Simulation summary

crystal  space group  case  functional  cell volume per atom [Å³/atom]
BSi2P  I-42d  at 4 GPa  vdW-DF3-opt1  15
RuNiAgAl2  #107  +0.75% (001) biaxial strain  PBEsol  14
CdZn2STe2  #119  [001] axis strained uniaxially by -1.5%  r2SCAN  27
KIrS2  #160  -  PET-OMAD-S+D3(BJ) (machine-learned potential)  19
ordered GeSe0.5S0.5  #26  -  rVV10  24
ordered In0.25Ga0.75As  #115  -  MS2  24
Ti2ZnSn  #123  -  PBEsol  17
ZrAg5O3  #157  -  HSE06  16
InSc  #123  -  PBEsol  22
CsNaCdSnS4  #82  -  MS0  29
HfTiZn4Al2  P-6m2  -  r²SCAN+SOC  16
Pd3InC  Pm-3m  -  HSE06  14